1. Sr2Y2CP2 (No. 187), +3% uniaxial strain along [1-100]: PBEsol mean transverse strain ε_trans -1.063 %
2. Si2CGe (No. 156), -0.75% uniaxial strain along [0001]: PBE mean transverse strain ε_trans 0.371 %
3. cadmium telluride (CdTe) (No. 181), +2% uniaxial strain along [0001]: PBEsol mean transverse strain ε_trans -0.718 %
4. lead zinc selenide (Pb6ZnSe7) (No. 166), +3.6% uniaxial strain along [0001]: PBEsol mean transverse strain ε_trans -1.337 %
5. indium gallium telluride (InGa3Te4) (No. 156), +1% uniaxial strain along [1-100]: PBE+D3(BJ) mean transverse strain ε_trans -0.254 %
6. lithium tantalum niobium oxide (Li2TaNbO6) (No. 148), -1.5% uniaxial strain along [11-20]: PBE mean transverse strain ε_trans 0.332 %
7. WC-type TaN, +2.4% uniaxial strain along [0001]: PBE mean transverse strain ε_trans -0.385 %
8. manganese iron arsenide (MnFeAs) (No. 129), -1.5% uniaxial strain along [110]: PBE mean transverse strain ε_trans 0.289 %
9. sodium lithium copper selenide (NaLiCu2Se2) (No. 99), +1.5% uniaxial strain along [001]: PBEsol mean transverse strain ε_trans -0.328 %
10. intermetallic Co2Ni2CuPd (No. 156), +1% uniaxial strain along [0001]: PBE mean transverse strain ε_trans -0.216 %
11. cadmium manganese telluride (CdMn2Te3) (No. 156), +2% uniaxial strain along [0001]: PBE mean transverse strain ε_trans -0.679 %
12. intermetallic BaHfNi4Al6 (No. 191), -1% uniaxial strain along [1-100]: PBEsol mean transverse strain ε_trans 0.338 %
13. hafnium vanadium nitride (Hf3V2N5) (No. 166), +3% uniaxial strain along [0001]: PBE mean transverse strain ε_trans -1.137 %
14. manganese iron silicide (Mn3FeSi4) (No. 146), -1% uniaxial strain along [0001]: PBE mean transverse strain ε_trans 0.235 %
15. B2NAs (No. 115), -1% uniaxial strain along [001]: PBE mean transverse strain ε_trans 0.216 %
16. Hg2STe (No. 156), +2% uniaxial strain along [0001]: PBEsol mean transverse strain ε_trans -0.649 %
17. Ga4TeSe3 (No. 156), -2.25% uniaxial strain along [1-100]: PBE+D3(BJ) mean transverse strain ε_trans 0.544 %
18. gallium aluminum antimonide (Ga3Al2Sb5) (No. 160), +1.5% uniaxial strain along [1-100]: PBEsol mean transverse strain ε_trans -0.355 %
19. Sn2GePb (P3m1), -3% uniaxial strain along [0001]: PBEsol mean transverse strain ε_trans 0.914 %
20. intermetallic CoAg2Cu (No. 160), -3% uniaxial strain along [0001]: PBE mean transverse strain ε_trans 0.804 %
21. LaScBiAlO6 (R3), -1.2% uniaxial strain along [1-100]: PBE mean transverse strain ε_trans 0.372 %
22. gold vanadium oxide (Au4VO4) (No. 121), +1% uniaxial strain along [001]: PBEsol mean transverse strain ε_trans -0.386 %
23. InGaS3 (R-3), +0.75% uniaxial strain along [0001]: PBE mean transverse strain ε_trans -0.174 %
24. In2GaSbAs2 (No. 156), +0.8% uniaxial strain along [0001]: PBEsol mean transverse strain ε_trans -0.201 %
25. barium strontium hafnium oxide (BaSrHf2O6) (No. 123), -2.4% uniaxial strain along [001]: PBEsol mean transverse strain ε_trans 0.454 %
26. lithium titanium tungsten oxide (Li2TiWO6) (No. 146), -2.4% uniaxial strain along [0001]: PBE mean transverse strain ε_trans 0.601 %
27. intermetallic Pt4CuAl10 (No. 139), +2.4% uniaxial strain along [110]: PBE mean transverse strain ε_trans -0.881 %
28. yttrium scandium oxide (YSc3O6) (No. 146), +2.4% uniaxial strain along [0001]: PBEsol mean transverse strain ε_trans -0.364 %
29. magnesium zinc oxide (MgZnO2) (No. 156), -3% uniaxial strain along [0001]: PBEsol mean transverse strain ε_trans 1.003 %
30. intermetallic Co3Pd5Ni2 (No. 156), +3% uniaxial strain along [11-20]: PBE mean transverse strain ε_trans -1.001 %
31. RhCo6Ni5 (P3m1), +1.6% uniaxial strain along [0001]: PBE mean transverse strain ε_trans -0.356 %
32. chalcopyrite BeSiN2, +1.6% uniaxial strain along [001]: PBEsol mean transverse strain ε_trans -0.476 %